Vanadium substituting for cobalt in FeSi-type CoSi (1 in 16) was studied in WC (remark: doubtful: the moment doesn't fit the electron count, so bands are partly filled on this k-mesh), where its calculated HOMO-LUMO gap equals 0.000 eV.
Within B3LYP, silver substituting for germanium (AgGe) in ZnGeO$_3$ in Pnma (1 in 8) is found to have a calculated HOMO-LUMO gap of 1.882 eV, a total magnetic moment per cell of 1 μB and a highest spin moment of any atom of 0.323 μB.
Ca$_3$Cu$_2$Zn$_2$P$_4$ in P$\bar{3}$m1 was studied in TM, where its calculated HOMO-LUMO gap equals 0.000 eV.
Within optB88-vdW, Ga$_2$PSb in P1 is found to have a calculated HOMO-LUMO gap of 0.000 eV.
Phosphorus substituting for selenium (PSe) (site 1 of 3) in PdSe$_6$Cl$_2$ in P2$_1$/c (1 in 24) was studied in DFT (LDA), where its calculated HOMO-LUMO gap equals 0.189 eV.
Within DFT (r2SCAN), hafnium substituting for zinc (HfZn) in stannite-type Cu$_2$ZnGeSe$_4$ (1 in 4) is found to have a calculated HOMO-LUMO gap of 0.000 eV.
Within DFT (r2SCAN), a neutral Se vacancy (site 1 of 3) in Pb4Sn2Se3Te3 in P1 (24-atom cell) is found to have a calculated HOMO-LUMO gap of 0.187 eV.
Scandium substituting for tantalum (ScTa) in trirutile NiTa$_2$O$_6$ (1 in 8) was studied in hybrid DFT (HSE06), where its calculated HOMO-LUMO gap equals 1.506 eV, its total magnetic moment per cell equals 6 μB and its highest spin moment of any atom equals 1.746 μB.
Within hybrid DFT (HSE06), Ba$_2$Sr$_7$ in P$\bar{3}$1m (remark: doubtful) is found to have a calculated HOMO-LUMO gap of 0.044 eV.
Platinum substituting for magnesium (PtMg) in orthorhombic MgGeN$_2$ in Pna2$_1$ (1 in 8) was studied in DFT-PBEsol, where its calculated HOMO-LUMO gap equals 0.442 eV.
Cs$_6$Tl$_3$Ti$_3$Br$_{16}$Cl$_2$ in Cm (middle pair) was studied in hybrid DFT (HSE06), where its calculated HOMO-LUMO gap equals 2.630 eV, its total magnetic moment per cell equals 3 μB and its highest spin moment of any atom equals 0.914 μB.
A neutral missing gold atom (VAu) in Rb$_2$CuAuCl$_6$ in I4/mmm (40-atom cell) was studied in hybrid DFT (HSE06) (remark: doubtful), where its calculated HOMO-LUMO gap equals 0.000 eV.
Phosphorus substituting for tellurium (PTe) (site 1 of 3) in MgCd$_5$Te$_6$ in P$\bar{4}$m2 (1 in 12) was studied in DD-PBE0, where its calculated HOMO-LUMO gap equals 0.000 eV.
cubic Cu$_3$N was studied in r²SCAN+D3(BJ), where its calculated HOMO-LUMO gap equals 0.172 eV.
Phosphorus substituting for antimony (PSb) (next to 4 Ga) in InGa$_4$As$_2$Sb$_3$ in Cm (1 in 9) was studied in DFT (LDA), where its calculated HOMO-LUMO gap equals 0.025 eV.
A neutral missing antimony atom (VSb) in RbAlSbH in R3m (32-atom cell) was studied in hybrid DFT (HSE06), where its calculated HOMO-LUMO gap equals 0.000 eV.
Within GW (G0W0 from r²SCAN), bromine substituting for oxygen (BrO) (site 3 of 3) in β-Li$_3$PO$_4$ (1 in 16) is found to have a calculated HOMO-LUMO gap of 3.577 eV.
A neutral In vacancy (site 2 of 2) in ScIn2GaO6 in Cm (30-atom cell) was studied in hybrid DFT (HSE06), where its calculated HOMO-LUMO gap equals 1.239 eV, its total magnetic moment per cell equals 3 μB and its highest spin moment of any atom equals 0.750 μB.
F substituting for O (6-fold site) in Ba2HoTaO6 in I4/m (16.7% F) was studied in DD-RSH-CAM, where its calculated HOMO-LUMO gap equals 0.000 eV.
Within hybrid DFT (HSE06), W$_9$Mo$_2$Si$_{16}$ in P1 (far pair) is found to have a calculated HOMO-LUMO gap of 0.000 eV.
Within DFT-PBEsol, nickel substituting for scandium (NiSc) (site 2 of 2) in Sc$_2$S$_3$ in Fddd (1 in 16) is found to have a calculated HOMO-LUMO gap of 0.116 eV.
In$_3$GaTeSe$_3$ in Pmn2$_1$ was studied in rVV10, where its calculated HOMO-LUMO gap equals 0.000 eV.
Within DFT (r2SCAN), In$_4$AsSb$_3$ in I$\bar{4}$2m is found to have a calculated HOMO-LUMO gap of 0.000 eV.
Germanium substituting for indium (GeIn) in tetragonal AgInS$_2$ (1 in 8) was studied in BLYP, where its calculated HOMO-LUMO gap equals 0.000 eV.